According to r²SCAN+rVV10, Cu2HgSiSe4 [I-42m] has a cell volume per atom of 22 Å3/atom. According to r²SCAN+rVV10, K2Ga4O7 [P-31m] has a density of 5.07 g/cm3, an E_hull (compound itself excluded from the hull) of -22 meV/atom and a cohesive energy of 4.71 eV atom⁻¹. According to r²SCAN, the (011) facet of SrCd2 [Imma] (remark: on (011), next to Cd and Sr) has a kinetic barrier to dissociation of surface-bound H2 with the r2SCAN meta-GGA of 0.58 eV, an Ea(H2(g) dissociative adsorption, r2SCAN) of 0.518 eV and an energy of the H2 dissociation transition state with the r2SCAN functional of 0.52 eV. At the HSE level, LiAg3Ir4(SO4)8 [C2/m] shows a calculated band-gap energy (incl. SOC) of 3.60 eV, a density of 4.98 g/cm3 and an E_hull (compound itself excluded from the hull) of 7 meV/atom. At the r²SCANh level, CaVO2 [R-3m] shows a cell volume per atom of 11 Å3/atom. At the r²SCAN level, HfNi4Pd [F-43m] shows a formation energy per atom of -0.4 eV atom⁻¹. At the r²SCAN level, Sc2TiN [Immm] shows a magnetization M of 0.0 μ_B/atom. According to r²SCAN, gamma-Nb4N3 [I4/mmm] has an average formation energy E_f for a vacancy set of 0.90 eV. According to r²SCAN+rVV10, Ba5As2O2 [C2/m] has a cell volume per atom of 31 Å3/atom. According to r²SCAN, the (221) surface of gamma′-Ni3Al [Pm-3m] has a vacuum work function of 4.5 eV. According to r²SCAN, the (100) surface of Mg26CdSe27 [Fm-3m] has a surface energy γ of 0.4 J/m^2. According to r²SCAN, LiVO3 [P-1] has a formation energy per atom of -2.5 eV atom⁻¹. At the rev-vdW-DF2 level, BiInSe3 [Cmc21] shows a magnetization M of 0.0 μ_B/atom. According to r²SCAN, against HSE06's band edges, a niobium-on-tungsten antisite defect in Nb12WO33 [C2] has a donor transition level below the conduction band minimum of 2.07 eV, an acceptor ionization energy of 1.37 eV and a depth ΔE of the deepest defect level from the closer of Ec and Ev of 1.37 eV. According to r²SCAN with independent particles and HSE06's gap, BaZn2P2 [Pnma] (gap: HSE06, wavelength: 589, thickness: 500) has a polarization-dependent absorption edge shift of 0.17 eV, an absorption coefficient at 589 nm of 3.72 per μm, a maximum theoretical power conversion efficiency (PCE) of a solar absorber layer 500 nm thick of 13.9 % and a high-frequency dielectric constant ε∞ in the independent-particle approximation of 10.49. According to r²SCAN, W3Be2B2 [Immm] has a K0 of 300 GPa.